Computed values

compound	space group	case	method	cubic force at classical thermal amplitudes (% of harmonic)	4ph percentage of the scattering rate of heat-carrying modes	100 × κ$_C$/(κ$_P$ + κ$_C$)
Cr1 O1 Se1	C2/m, monoclinic	at a temperature of 300 K	r²SCAN	17	4	0.00